Simulation summary

Q: What does rev-vdW-DF2 give for the reaction Ru(acac)3* + H* → Ru(acac)2* + Hacac* on Ru(10-11) (Hacac: acetylacetone (enol), acac: acetylacetonate) (remark: close to its periodic image, so may depend on the cell's size; the saddle is only one stage's, and another may be higher; the barrier may be far too high, as the path may not begin at the reactant's lowest pose; DFT didn't follow the whole path)?
A: The Ru–O distance in the transition state, breaking bond is 2.56 Å, the O-H separation at the saddle point for the nascent bond is 0.98 Å, the abs(ν_imag) at the TS, rigid slab is 99 cm-1, the transition-state net Bader charge of the adsorbate is -1.43 e and the ZPE correction to E_a,fwd is 0.12 eV.

Q: What does RPBE on rescaled r²SCAN geometries give for a pair of C atoms occupying interstitial sites in Cu (copper) (Fm-3m) (supercell size: 108 sites) (remark: not checked against measurements)?
A: The binding energy E_b in the most energetically favorable arrangement identified (positive values indicate attraction) is 0.125 eV.

Q: What does scalar-relativistic CCSD(T) give for a free pair of neutral sulfur and tellurium atoms (lowest-energy state found, with respect to the isolated atoms) (remark: not checked against measurements)?
A: The pair interaction energy at an interatomic distance of 0.45 Å is 2037.7 eV, the pair interaction energy at an interatomic distance of 0.5 Å is 1524.5 eV, the pair interaction energy at an interatomic distance of 0.6 Å is 909.0 eV, the pair interaction energy at an interatomic distance of 0.7 Å is 545.2 eV, the pair interaction energy at an interatomic distance of 0.8 Å is 335.6 eV and the pair interaction energy at an interatomic distance of 0.9 Å is 216.0 eV.

Q: What does HSE06 on r²SCAN geometries give for a Zn atom (bonded to 4 O at 1.90 to 2.30 Å) in amorphous Ga-Zn mixed oxide with a molar Ga-to-Zn ratio of 1:5 (no defects, quench #1) (remark: such values missed their lab check; a learned potential made the glass)?
A: The ⁶⁷Zn quadrupole coupling C_Q (eQV_zz/h) is 33.1 MHz.

Task: estimate the r²SCAN result for ZrO2:Sc (Pca2₁, 6.25% cation-site substitution, 1.56% of O sites vacant for charge balance) (+3% biaxially strained (001) film, disorder represented by a single Zr30Sc2O63 SQS, concerted polarization flip via Pbcm as the oxygens pass between cations from one side of their plane to the other) (remark: not checked against measurements).
Answer: polarization reversal barrier 165.8 meV per formula unit, relative energy of the reversed state (initial state = 0, dopants not redistributed) 2.2 meV per formula unit and spontaneous polarisation along c, taken as half the switched charge 74.8 μC/cm²

Task: estimate the LC-ωPBE-D3(BJ)/SMD//B3LYP-D4 with no outer waters result for the aqueous equilibrium [Sb(OH)4]⁻ + C6H6O2 ⇌ [Sb(C6H4O2)(OH)2]⁻ + 2 H2O (ligand, in any protonation state: catecholate) (remark: not checked against measurements, and ωB97M-V/SMD's mean absolute error on binding constants is 8.1 log units).
Answer: log_10 K (25 °C) 10.3

Task: estimate the ωB97M-V//ωB97X-D3(BJ) result for gaseous ZrH4 (name: zirconium tetrahydride) (remark: not checked against measurements).
Answer: IP_vert 10.98 eV, adiabatic ionization energy (rearranged cation) 8.24 eV, vertical electron affinity (VEA) 0.70 eV, adiabatic EA 0.99 eV and vertical electron detachment energy of the anion 1.19 eV

Task: estimate the r²SCAN+rVV10//rev-vdW-DF2 result for CH3C(C)NCHC* dissociation to CH2C(C)NCHC* + H* at the (111) surface of nickel (remark: not checked against measurements).
Answer: reaction energy E_rxn, non-interacting separate adsorbates 0.56 eV

Q: What does transition-state theory on optB88-vdW//r²SCAN+rVV10 give for the reaction C6H6N* + H* → aniline at a full inhibitor layer of aniline (bound by aniline + OH* → C6H6N* + H2O; 4.3 per nm²) on amorphous InGaZnO4 with 6.9×10¹⁴ OH/cm² (simulation cell cross-section 1.16 nm²) (remark: r2SCAN+rVV10 missed its lab check on layers' densities and losses; one patch of a glass that a learned potential made; the loss may only thin the layer; the slab has a lower form)?
A: The common logarithm of the net per-site reaction rate in s⁻¹ at 150 °C, competition from other reactions ignored is -3.5, the common logarithm of the net per-site reaction rate in s⁻¹ at 250 °C, competition from other reactions ignored is -0.3, the common logarithm of the net per-site reaction rate in s⁻¹ at 350 °C, competition from other reactions ignored is 1.9 and the common logarithm of the net per-site reaction rate in s⁻¹ at 450 °C, competition from other reactions ignored is 3.5.

Task: estimate the r²SCAN-D4//PBE0-D3(BJ) result for the gas-phase reaction HfEt(OMe)3 → HfEt(OMe)2 + OMe (remark: not checked against measurements).
Answer: bond strength as the dissociation enthalpy at T = 298 K 489.1 kJ mol⁻¹

Q: What does HSE give for HfO2:Al (Pca2₁, 12.5% cation-site substitution, 3.12% of O sites vacant for charge balance) (stress-free, Hf28Al4O62 SQS supercell, one configuration) (remark: not checked against measurements; a more distorted form of the stress-free polar phase is lower)?
A: The computed band gap (counting any defect levels) is 5.54 eV.

Task: estimate the harmonic transition-state theory on rev-vdW-DF2 result for C2H2* dissociation to 2 CH* on the Si termination of NiSi2(111) (remark: this method missed its lab check on barriers; a much lower path may exist).
Answer: log10(k_f/s⁻¹) at 200 °C -7.9, log10(k_f/s⁻¹) at 300 °C -4.2, log10(k_f/s⁻¹) at 400 °C -1.6, common logarithm of the rate constant of the back reaction in s⁻¹ per site, at 300 °C and unit coverages 5.2 and base-10 logarithm of the reactive sticking coefficient at 300 °C -5.3

Q: What does r²SCAN give for an O atom (bonded to 2 In and 2 Zn; 3.13 Å from the defect) at interstitial H (charge +1; as a hydroxyl; nearest metals Zn at 2.5 Å, Zn at 2.5 Å, In at 2.7 Å, Zn at 2.7 Å and In at 3.0 Å) in amorphous In-Ga-Zn oxide (In:Ga:Zn = 2:1:3) (remark: not checked against measurements; a learned potential made the glass; without the cell's charged background, about 0.2 eV higher per unit of positive charge; with the core hole its sign may differ)?
A: The initial-state O 1s core-level binding energy shift relative to the O average in the defect-free film is 0.36 eV and the ΔE_B(O 1s, initial state) with respect to the same site in the defect-free cell is 0.07 eV.

Q: What does HSE give for interstitial C in a Ti3AlC(001)/m-HfO2(001)/Ti3AlC(001) stack (in the outermost electrode plane at interface 1, 7.5×10¹³ cm⁻²) (remark: one site in one model; run without spin; only its sign was checked against measurements)?
A: The shift in electron barrier height (positive if the EWF increases) is 0.02 eV.

Task: estimate the r²SCAN-D4//PBE0-D3(BJ) result for the gas-phase reaction MoHCp(CO)3 → MoHCp(CO)2 + CO (remark: the same calculation in ωB97M-V missed its lab check; a ground state's spin is unsure).
Answer: reaction enthalpy at 298 K 235.9 kJ mol⁻¹

Task: estimate the ωB97M(2)//PBE0-D3(BJ) result for the gas-phase reaction Ge(vinyl)4 → Ge(vinyl)3 + vinyl (remark: not checked against measurements).
Answer: bond strength as the dissociation enthalpy at T = 298 K 366.2 kJ mol⁻¹

Q: What does DD-PBE0 on HSE06 geometries give for a defect pair of Ga incorporated on the Zn sublattice and a missing Zn atom in wurtzite zinc monoxide (charge 0, spin 1/2, about C1 symmetry, nucleus: O with 4 Zn at 1.96 to 1.99 Å, 3.01 Å from the atom with the most spin, the lower in isotropic coupling's size of 2 such)?
A: The a_iso(¹⁷O) is -3.89 MHz, the axial component of the ¹⁷O hyperfine tensor, (A∥ − A_iso)/2 is -5.95 MHz, the ¹⁷O C_Q is -0.60 MHz and the Voronoi spin population of the atom is 0.032 electrons.

Q: What does LC-ωPBE-D3(BJ)/SMD//B3LYP-D4 give for the aqueous cleavage of the Si-N bond of Si(NH2)F2-N(SiH3)2 (a cluster model of silicon nitride) by HF (3 further explicit waters, etchant at 1 mol/L, associative path) (remark: this method missed its lab check)?
A: The ΔG of the reactant complex vs. separated reactants (25 °C) is 28.1 kJ mol⁻¹, the Gibbs free energy of the first transition state (Si-F bond formation and 4 H transfers) relative to the separated reactants at 25 °C is 40.9 kJ mol⁻¹, the Gibbs free energy of the first intermediate (adduct) relative to the separated reactants at 25 °C is -33.7 kJ mol⁻¹, the ΔG_TS2 relative to the free reactants (Si-O bond forming, T = 25 °C) is -20.9 kJ mol⁻¹, the relative Gibbs energy of the adduct INT2 (25 °C, separated reactants as zero) is -42.8 kJ mol⁻¹ and the ΔG(TS3, 3 H transfers) vs. separated reactants at 25 °C is -12.1 kJ mol⁻¹.

Q: What does detailed balance with unit sticking on optB88-vdW//rev-vdW-DF2 give for AlCl2F/RhAl(110) with mixed Al/Rh termination (remark: the same calculation in rev-vdW-DF2 missed its lab check on binding energies; some starts fell apart, so it may be short-lived)?
A: The log10 of the rate constant for desorption in s⁻¹ at 200 °C is -4.2, the log10 of the rate constant for desorption in s⁻¹ at 300 °C is -0.5 and the log10 of the rate constant for desorption in s⁻¹ at 400 °C is 2.0.

Q: What does PBE0-D3(BJ)//ωB97X-D3(BJ) give for the gas-phase dissociative electron attachment e⁻ + SbMe3 → SbMe2⁻ + CH3 (remark: not checked against measurements)?
A: The thermodynamic threshold (T = 0 K) is 1.68 eV.

Q: What does RPBE//rev-vdW-DF2 give for the reaction Ta(CH3)2(NH2)Cl2* + H* → Ta(CH3)(NH2)Cl2* + CH4* on N-terminated ε-TaN(10-11) (remark: this method puts whole depositions too far uphill)?
A: The reaction energy E_rxn, non-interacting separate adsorbates is -0.16 eV.

Task: estimate the HSE06-D3(BJ)//r²SCAN+rVV10 result for the reaction Ga(Me2amd)2* + H(Me2amd)(g) → Ga(Me2amd)3* + H* (on O) (Me2amd = N,N'-dimethylacetamidinate) at a top Ga atom (originally bonded to 3 O) on bare β-Ga2O3(010) (1.37 nm² cell) (remark: not checked against measurements; a state may be metastable; crowded by its periodic images; the surface is metastable, as it has a lower form).
Answer: energy of reaction for ligand uptake -1.37 eV

Q: What does r²SCAN give for polar orthorhombic (Pca21) Hf0.5Zr0.5O2 with Sr on 3.12% of the cation sites and compensating vacancies on 1.56% of the O sites ((001) film at +1% biaxial strain, one quasi-random Zr16Hf15SrO63 cell, single domain, axis 1 the long one and 3 along the polarization as counted from fluorite) (remark: not checked against measurements)?
A: The piezoelectric charge constant d33,f of a clamped film, perpendicular to the film plane is -4.62 pm/V.

Task: estimate the RPBE//rev-vdW-DF2 result for the surface reaction CH2_ads → CH_ads + H_ads on Ir(111) with 3.9 × 10¹⁴ cm⁻² of preadsorbed C (cell cross-section 1.03 nm^2) (remark: an adsorbed state may be short-lived; the search may have missed a lower arrangement of the layer).
Answer: activation barrier relative to the adsorbed reactant 0.12 eV